Calculated properties

Within RPBE ΔSCF on r2SCAN+rVV10 geometries, a surface Al atom (bonded to 9 Al, and to Zr of the adsorbate; 0.1 Å above the adsorbate-free surface's top heavy atom; one of 2 alike) beside intact adsorbed Zr(NMe2)4 on bare Al(111) (coverage 0.91 per nm²) (remark: its lab check passed, but had no case like this) is found to have an Al 2p3/2 binding energy (referenced to the Fermi level, calibrated to one measured line) of 72.48 eV and a ΔEB(Al 2p3/2) relative to the substrate line of -0.16 eV.

Within PBEsol ΔSCF on r2SCAN+rVV10 geometries, a surface Al atom (bonded to 3 N, and to C and Zn of the adsorbate; 1.7 Å below the adsorbate-free surface's top heavy atom; one of 2 alike) beside intact adsorbed ZnEt2 on AlN(0001), with three F for every four top Al atoms (coverage 1.00 per nm²) (remark: its lab check passed, but had no case like this; the slab has an unscreened polarization field; the slab's own field lowers the top's lines by roughly 0.55 eV against the substrate's; its calibration, in a metal, may not carry over; at best metastable, as a reacted form is lower; a bond of the surface opens) is found to have an Al 2p3/2 core ionization energy (relative to the vacuum level of the surface with no adsorbate, calibrated using one experimental peak) of 80.02 eV.

An Al atom (in C2H6Al; bonded to 2 C, and to 2 O of the surface) of reacted AlMe3 (split into C2H6Al (on O) and CH3 (on Zn)) on hydroxylated wz-ZnO(0001) (5.6 μ-OH nm⁻²) (coverage 0.92 per nm²) was studied in HSE06 ΔSCF on r2SCAN+rVV10 geometries (remark: its lab check passed, but had no case like this; the slab has an unscreened polarization field; the slab's own field lowers the top's lines by roughly 0.2 eV against the substrate's; its calibration, in a metal, may not carry over; other products may be lower), where its Al 2p3/2 core ionization energy (relative to the vacuum level of the surface with no adsorbate, calibrated using one experimental peak) equals 76.00 eV.

An Al atom (in C2H6Al; bonded to 2 C, and to 2 O of the surface) of the adsorbed product of the step O-H* + AlMe3 → O-AlMe2* + CH4 on dried amorphous SiO2 substrate with exposed, strained silicon sites and 1.4 × 10¹⁴ free OH groups per cm² (coverage 0.69 per nm²) was studied in HSE06 ΔSCF on r2SCAN+rVV10 geometries (remark: its lab check passed, but had no case like this; one small patch, and a learned potential made the glass; the surface is metastable, as it has a lower form; its calibration, in a metal, may not carry over; the product may have lower forms), where its Al 2p3/2 core ionization energy (relative to the vacuum level of the surface with no adsorbate, calibrated using one experimental peak) equals 79.02 eV.

An Al atom (bonded to 3 Cl, and to Ge of the surface) of intact adsorbed AlCl3 on unpassivated germanium (100) in the p(2×2) tilted-dimer structure (coverage 0.78 per nm²) was studied in HSE06 ΔSCF on r2SCAN+rVV10 geometries (remark: its lab check passed, but had no case like this; its calibration, in a metal, may not carry over), where its Al 2p3/2 core ionization energy (relative to the vacuum level of the surface with no adsorbate, calibrated using one experimental peak) equals 79.04 eV.

An Al atom (bonded to 2 C and Cl, and to F of the surface) of intact adsorbed AlMe2Cl on β-Si3N4(0001):F,NH (6.0 and 6.0 nm⁻²) (coverage 0.67 per nm²) was studied in PBEsol ΔSCF on r2SCAN+rVV10 geometries (remark: its lab check passed, but had no case like this; its calibration, in a metal, may not carry over), where its Al 2p3/2 core ionization energy (relative to the vacuum level of the surface with no adsorbate, calibrated using one experimental peak) equals 78.94 eV.

An Al atom (bonded to 3 N, and to Ir of the surface) of intact adsorbed Al(NMe2)3 on clean Ir(111) (coverage 0.98 per nm²) was studied in r2SCAN ΔSCF on r2SCAN+rVV10 geometries (remark: its lab check passed, but had no case like this; its calibration, in a metal, may not carry over), where its Al 2p3/2 binding energy (referenced to the Fermi level, calibrated to one measured line) equals 72.46 eV.

An Al atom (bonded to 3 C, and to O of the surface) of intact adsorbed AlEt3 on bare m-HfO2(001) surface (coverage 0.95 per nm²) was studied in HSE06 ΔSCF on r2SCAN+rVV10 geometries (remark: its lab check passed, but had no case like this; the surface is metastable, as it has a lower form; its calibration, in a metal, may not carry over; at best metastable, as a reacted form is lower), where its Al 2p3/2 core ionization energy (relative to the vacuum level of the surface with no adsorbate, calibrated using one experimental peak) equals 78.01 eV.

A surface Al atom (bonded to 4 O, and to N of the adsorbate; 1.7 Å below the adsorbate-free surface's top heavy atom) beside intact adsorbed SiH2(NEt2)2 on am-Al2O3 with a surface OH concentration of 7.2 per nm² (coverage 0.45 per nm²) was studied in PBEsol ΔSCF on r2SCAN+rVV10 geometries (remark: its lab check passed, but had no case like this; one small patch, and a learned potential made the glass; the surface is metastable, as it has a lower form; its calibration, in a metal, may not carry over), where its Al 2p3/2 core ionization energy (relative to the vacuum level of the surface with no adsorbate, calibrated using one experimental peak) equals 79.49 eV.

An Al atom (in C2H6AlO; bonded to O and C, and to 2 O of the surface) of the adsorbed product of the step O-AlEt2* + H2O → O-AlEt(OH)* + C2H6 (earlier: AlEt3 monomer binds at O-H and loses Et as C2H6) on (0001) face of hexagonal-phase La2O3 after hydroxylation, with OH at an areal density of 10.0 nm⁻² (coverage 0.83 per nm²) was studied in HSE06 ΔSCF on r2SCAN+rVV10 geometries (remark: its lab check passed, but had no case like this; one of several forms of this termination; the surface is metastable, as it has a lower form; its calibration, in a metal, may not carry over; the product may have lower forms; a little less sure, as it converged slowly), where its Al 2p3/2 core ionization energy (relative to the vacuum level of the surface with no adsorbate, calibrated using one experimental peak) equals 76.88 eV.

Within PBEsol ΔSCF on r2SCAN+rVV10 geometries, an Al atom (bonded to 3 Cl, and to 3 W of the surface) of intact adsorbed AlCl3 on clean W(110) (coverage 0.88 per nm²) (remark: its lab check passed, but had no case like this; its calibration, in a metal, may not carry over; at best metastable, as a reacted form is lower) is found to have an Al 2p3/2 binding energy (referenced to the Fermi level, calibrated to one measured line) of 73.70 eV.

An Al atom (in CH2AlCl; bonded to C and Cl, and to C of the surface) of reacted AlMe2Cl (split into CH2AlCl (on C), CH3 (on C) and H (on C)) on clean diamond(100) in the symmetric-dimer (2×1) structure (coverage 0.99 per nm²) was studied in PBEsol ΔSCF on r2SCAN+rVV10 geometries (remark: its lab check passed, but had no case like this; its calibration, in a metal, may not carry over; other products may be lower), where its Al 2p3/2 core ionization energy (relative to the vacuum level of the surface with no adsorbate, calibrated using one experimental peak) equals 79.65 eV.

Within HSE06 ΔSCF on r2SCAN+rVV10 geometries, an Al atom (in C2H6AlO; bonded to O and C, and to 2 O of the surface) of the adsorbed product of the step O-AlEt2* + H2O → O-AlEt(OH)* + C2H6 (earlier: AlEt3 monomer binds at O-H and loses Et as C2H6) on am-Ta2O5 with a surface OH concentration of 4.7 per nm² (coverage 0.79 per nm²) (remark: its lab check passed, but had no case like this; one small patch, and a learned potential made the glass; the surface is metastable, as it has a lower form; its calibration, in a metal, may not carry over; the product may have lower forms) is found to have an Al 2p3/2 core ionization energy (relative to the vacuum level of the surface with no adsorbate, calibrated using one experimental peak) of 77.37 eV.

Within PBEsol ΔSCF on r2SCAN+rVV10 geometries, an Al atom (bonded to 2 C and Cl, and to O of the surface) of intact adsorbed AlMe2Cl on bare monoclinic ZrO2(-111) (coverage 0.75 per nm²) (remark: its lab check passed, but had no case like this; its calibration, in a metal, may not carry over) is found to have an Al 2p3/2 core ionization energy (relative to the vacuum level of the surface with no adsorbate, calibrated using one experimental peak) of 78.13 eV.